DFT-r2SCAN predicts that TiRu<sub>4</sub>Sn<sub>3</sub> (space group I4/mmm) has a volume-normalized absorption cross section of a small nanosphere in water (400–700 nm) of 7.8 μm²/μm³ and a volume-normalized absorption cross section of a small nanosphere in water (700–1350 nm) of 3.2 μm²/μm³. DFT-r2SCAN predicts that CaPdAl3 (space group I4mm) has a volume-normalized absorption cross section of a small nanosphere in water (400–700 nm) of 21 μm²/μm³ and a volume-normalized absorption cross section of a small nanosphere in water (700–1350 nm) of 4.3 μm²/μm³. DFT-r2SCAN predicts that WMoCo<sub>2</sub>P<sub>4</sub> (space group P-6m2) has a volume-normalized absorption cross section of a small nanosphere in water (400–700 nm) of 12 μm²/μm³ and a volume-normalized absorption cross section of a small nanosphere in water (700–1350 nm) of 4.5 μm²/μm³. DFT-r2SCAN predicts that Y3PtAl5 (space group P-62m) has a volume-normalized absorption cross section of a small nanosphere in water (400–700 nm) of 14 μm²/μm³ and a volume-normalized absorption cross section of a small nanosphere in water (700–1350 nm) of 4.9 μm²/μm³.